DFT results

We ran HISS on Co<sub>5</sub>Al<sub>3</sub> [P3m1] and found that its density of states within about 0.2 eV of the Fermi level is 0.212 states/eV per atom, its spin polarisation near the Fermi level is 16.15 % and its largest spin moment on one atom is 2.371 μB.